First-principles data

When InGaZnO4 (R3m) with Ta on 25% of the Ga sites (3.1×10²¹ cm⁻³) (crystal with Ga and Zn in separate layers, periodic array of neutral dopants, at the undoped r2SCAN lattice, no spin-orbit coupling) is calculated with LAK on r2SCAN geometries (remark: not checked against measurements; dopant states pin the Fermi level, so the carrier count is an estimate), the mean energy of the second-lowest minority-spin Ta d level in the conduction band (above the valence band edge) is 5.37 eV, the bottom of the second-lowest minority-spin Ta d level in the conduction band (above the valence band edge) is 4.97 eV, the top of the second-lowest minority-spin Ta d level in the conduction band (above the valence band edge) is 5.75 eV, the filling of the second-lowest minority-spin Ta d level in the conduction band is 0.0 % and the share on Ta of the second-lowest minority-spin Ta d level in the conduction band is 60 %.